crystal & space group & system & theory & result \\
\hline
InSnSb & P3m1 & (11-20) surface, 6.4 Å film & r²SCAN+SOC & work function 3.99 eV \\
Al54Ir17Ta & No. 160 & - & HSEsol & density of states within about 0.4 eV of the Fermi level 0.137 states/eV per atom \\